Simulation summary

| compound | space group | case | measured | method | result |
|---|---|---|---|---|---|
| wurtzite GaAs | P63mc | - | GaAs (F-43m): band gap = 1.42 eV (300 K) | HSE06 hybrid DFT | calculated E$_g$ (direct) 1.44 eV |
| KBiTi2O6 | R3 | - | - | r2SCAN meta-GGA | E$_{form}$ -2.64 eV atom⁻¹ |
| trigonal Mg$_3$Sb | P-3m1, no. 164 | NM calculation | - | r2SCAN meta-GGA | volume 25.4 Å³/atom |
| tetragonal AgF | I-4m2, no. 119 | - | AgF (NaCl type, Fm-3m): cohesive energy = 135.5 kcal/mol; AgF (rock salt (B1), Fm-3m): density = 7.076 g/cm³ | r2SCAN meta-GGA | volumetric mass density 7.16 g/cm³; atomisation energy per atom 2.99 eV atom⁻¹ |